CoRhSb2 (space group Pnnm, No. 58) by r2SCAN => sizes of spin moments (with spin-orbit coupling, Co) 0.97 μB
Cs2MnZr3O8 (space group R3m, No. 160) by r2SCAN+U => volume 19 Å³ per atom
U2W3Si4 (space group P21/c) by r2SCAN => states at the Fermi level per eV per atom of its element (U 6d) 0.24, states at the Fermi level per eV per atom of its element (U 5f) 1.57, states at the Fermi level per eV per atom of its element (W 5d) 0.59, states at the Fermi level per eV per atom of its element (Si 3p) 0.092
Sc5Au2Ga2 (space group Cmce, No. 64) by r2SCAN => resistivity times mean free path along worst axis 35.2 ×10⁻¹⁶ Ω m²
Y8GaAs3Se4 (space group R-3m, No. 166) by r2SCAN => colour CIELAB (L*) 56, colour CIELAB (a*) 4, colour CIELAB (b*) -11, colour CIELAB (C*) 11
SrCa2US6 (space group R3, No. 146) by r2SCAN+rVV10 shifted to the HSE06 gap => refractive index at long wavelengths 2.33, electronic permittivity 5.41, refractive index at 589 nm 2.54, birefringence at long wavelengths 0.017, birefringence at 589 nm 0.030, onset of direct absorption at 1 per μm 2.58 eV
AcNp2O8 (space group C2/m) by HSE06 => calculated least direct gap 0.36 eV
MoRuP (space group P-62m, No. 189) by r2SCAN => resistivity times mean free path along worst axis 27.5 ×10⁻¹⁶ Ω m², spin polarisation of current 10 %
LaY5Sc2 (space group Pbam) by r2SCAN => net magnetic moment 0.0 μB per atom
ScTi2Sn (space group Cmcm, No. 63) by r2SCAN => elastic constant (C44) 55.3 GPa, elastic constant (C55) 96.4 GPa, elastic constant (C66) 57.9 GPa
Pd6GeSi2 (space group P-62m, No. 189) by r2SCAN => elastic constant (C11) 225 GPa, elastic constant (C12) 176 GPa, elastic constant (C13) 163 GPa, elastic constant (C33) 188 GPa, elastic constant (C44) 94.3 GPa
Ba2SrPd (space group Immm) by r2SCAN+rVV10 => absorption of a small sphere in water (400 to 700 nm) 45 μm²/μm³, absorption of a small sphere in water (700 to 1350 nm) 8.5 μm²/μm³